{"formula": "K1 Lu1 O2", "sg": "R3̄m, rhombohedral", "case": "neutral O vacancy, pure-element reservoirs, 28-atom supercell", "xc": "DFT (PBEsol)", "formation energy E_f [eV]": 6.66}
{"formula": "(010)-oriented Sn2 Sr1 Te3 surface", "sg": "C2/m, monoclinic", "case": "20.5 Å thick", "xc": "WC", "calculated band gap [eV]": 0.21}
{"formula": "Fe2 La1", "sg": "Fd3̄m, cubic", "case": "neutral interstitial O atom, supercell size: 24 atoms, chemical potential limit: Fe-rich", "xc": "DFT (PBEsol)", "formation energy E_f [eV]": -2.95}
{"formula": "Al3 B2 N5", "sg": "R3m, rhombohedral", "xc": "DFT (r2SCAN)", "lattice constant a [Å]": 2.907, "lattice constant c [Å]": 35.51}
{"formula": "Ba2ScPd4Sb3", "sg": "C222", "case": "La substituting for Ba, 1 in 6", "xc": "DFT (PBEsol)", "density of states within about 0.4 eV of the Fermi energy [states/eV per atom]": 0.562}
{"formula": "Pb7 S1 Te6", "sg": "C2/m, monoclinic", "case": "substitutional Na on the Pb site (site 4 of 4), substituted fraction x = 1/21", "xc": "hybrid DFT (HSE06)", "substitution energy [eV]": -0.29}
{"formula": "Hf1 Nb2 O8 Ti1", "sg": "Cmm2, orthorhombic", "xc": "r2SCAN+D3(BJ)", "remark": "doubtful: it includes the strain energy of another functional's geometry", "ΔE_f [eV/atom]": -3.13}
{"formula": "Cl1 H2 Hg1 N1", "sg": "Pmma, orthorhombic", "xc": "HISS", "calculated largest eigenvalue gap in the neighborhood of the Fermi level [eV]": 4.342, "calculated energy of the lowest unoccupied state relative to the highest occupied state [eV]": 4.342}
{"formula": "Ni2AuCu", "sg": "P4mm", "xc": "DFT (PBEsol)", "ΔE_f [eV/atom]": 0.07}
{"formula": "Al5 La1 Y4", "sg": "P4/mmm, tetragonal", "case": "neutral Y vacancy (site 2 of 2), pure-element reservoirs, 40-atom supercell", "xc": "r2SCAN+SOC", "remark": "doubtful: it includes the strain energy of another functional's geometry", "formation energy E_f [eV]": 1.98}
{"formula": "Ti3InN2", "sg": "P63/mmc", "case": "neutral Ti-on-In antisite, 48-atom cell, from the pure elements", "xc": "r2SCAN+SOC", "remark": "doubtful: it includes the strain energy of another functional's geometry", "formation energy E_f [eV]": 0.21}
{"formula": "Al1 Be1 Ga1 Se4", "sg": "I4̄, tetragonal", "case": "neutral Be vacancy, pure-element reservoirs, 56-atom supercell", "xc": "DFT (PBEsol)", "formation energy E_f [eV]": 2.93}
{"formula": "Sn3Ge8Si", "sg": "P3m1", "case": "P substituting for Ge (site 4 of 8), 1 in 24", "xc": "PET-OMAD-S (machine-learned potential)", "substitution energy [eV]": -0.07}
{"formula": "Al1 Ga1 In1 Sb3", "sg": "P2, monoclinic", "case": "substitutional Si on the In site, substituted fraction x = 1/4", "xc": "DFT (r2SCAN)", "remark": "doubtful", "substitution energy [eV]": 1.48}
{"formula": "enargite-type Cu₃SbS₄", "case": "substitutional Sc on the Cu site (site 2 of 2), substituted fraction x = 1/12", "xc": "DFT (PBEsol)", "substitution energy [eV]": -2.89}
{"formula": "Ca1 P1 S3", "case": "substitutional Se on the P site in a sheet, substituted fraction x = 1/6", "xc": "hybrid DFT (HSE06)", "remark": "doubtful: the cell's symmetry or starting geometry may have kept it from a lower structure", "ionization potential (IP) [eV]": 6.40}
{"formula": "(010)-oriented Co2 Sc7 Se2 surface", "sg": "Imm2, orthorhombic", "case": "6.9 Å thick", "xc": "DFT (PBEsol)", "workfunction [eV]": 3.96}
{"formula": "Ge1 Ir2 La1 P1", "sg": "P4/nmm, tetragonal", "xc": "r2SCAN+SOC", "ΔE_f [eV/atom]": -0.96}
{"formula": "Cd1 Mg2 Se4 Zn1", "sg": "P3m1, trigonal", "case": "substitutional Sb on the Cd site, substituted fraction x = 1/4", "xc": "PBEsol+SOC", "remark": "doubtful: the moment doesn't fit the electron count, so bands are partly filled on this k-mesh", "net spin magnetic moment per cell [μB]": 0.683, "maximum spin magnetic moment on a single atom [μB]": 0.181, "maximum magnitude of the site-projected orbital moment [μB]": 0.001}
{"formula": "Ag1 Au1 Br6 Cs2", "sg": "I4/mmm, tetragonal", "xc": "MACE-MPA-0 (machine-learned potential)", "elastic stiffness coefficient c11 [GPa]": 23.58, "elastic stiffness coefficient c12 [GPa]": 13.69, "elastic stiffness coefficient c13 [GPa]": 3.14, "elastic stiffness coefficient c33 [GPa]": 21.94, "elastic stiffness coefficient c44 [GPa]": 0.20, "max. Γ phonon freq. (computed cell) [cm-1]": 226.2}
{"formula": "Bi3 In1 Te6", "sg": "Cmc2₁, orthorhombic", "xc": "hybrid DFT (HSE06)", "calculated largest eigenvalue gap in the neighborhood of the Fermi level [eV]": 0.835, "calculated energy of the lowest unoccupied state relative to the highest occupied state [eV]": 0.835}
{"formula": "Fe1 Pt8", "case": "(100) thin film, film thickness ~8 Å, {110}-oriented with respect to the parent cubic axes", "xc": "hybrid DFT (HSE06)", "remark": "doubtful", "workfunction [eV]": 5.03}
{"formula": "Ge2Si3C3", "sg": "Pm", "xc": "DFT (r2SCAN)", "density of states within about 0.4 eV of the Fermi energy [states/eV per atom]": 0.173}
{"formula": "Bi1 Cl6 Cs1 Mn1", "sg": "P312, trigonal", "xc": "HSE06+SOC", "calculated largest eigenvalue gap in the neighborhood of the Fermi level [eV]": 3.751, "calculated energy of the lowest unoccupied state relative to the highest occupied state [eV]": 3.751, "maximum spin magnetic moment on a single atom [μB]": 4.557, "maximum magnitude of the site-projected orbital moment [μB]": 0.001}
{"formula": "Au4 Cu1", "sg": "C2/m, monoclinic", "case": "neutral Cu vacancy, supercell of 30 atoms", "xc": "hybrid DFT (HSE06)", "density of states within about 0.4 eV of the Fermi energy [states/eV per atom]": 0.234}
{"formula": "Ba2Sc2Cu2Te3Se3", "sg": "Cm", "xc": "MACE-MPA-0 (machine-learned potential)", "cell volume per atom [Å³ per atom]": 27.6}
{"formula": "In3 N8 Sc2 Y3", "sg": "C2/m, monoclinic", "case": "neutral Y vacancy (site 1 of 2), supercell of 32 atoms", "xc": "DFT (PBEsol)", "remark": "doubtful: the moment doesn't fit the electron count, so bands are partly filled on this k-mesh", "net spin magnetic moment per cell [μB]": 0.788, "maximum spin magnetic moment on a single atom [μB]": 0.275}
{"formula": "ZrCoGa2", "sg": "Cmcm", "case": "neutral N interstitial, 32-atom cell", "xc": "DFT (r2SCAN)", "density of states within about 0.4 eV of the Fermi energy [states/eV per atom]": 0.494}
{"formula": "B1 Rh3 Sn1", "sg": "I4/mcm, tetragonal", "xc": "DFT (r2SCAN)", "lattice constant a [Å]": 5.731, "lattice constant c [Å]": 8.478}
{"formula": "Ca3 In12 Y1", "sg": "P4/mmm, tetragonal", "case": "neutral Ca interstitial, pure-element reservoirs, 32-atom supercell", "xc": "hybrid DFT (HSE06)", "remark": "doubtful: it includes the strain energy of another functional's geometry", "formation energy E_f [eV]": 1.51}
{"formula": "(110)-oriented Cu1 Ir8 surface", "sg": "I4/mmm, tetragonal", "case": "5.7 Å thick", "xc": "hybrid DFT (HSE06)", "calculated band gap [eV]": 0.00}
{"formula": "(112̄0)-oriented Cu1 Ru3 Ta2 Ti2 surface", "sg": "R3m, rhombohedral", "case": "4.4 Å thick", "xc": "DFT (PBEsol)", "workfunction [eV]": 4.36}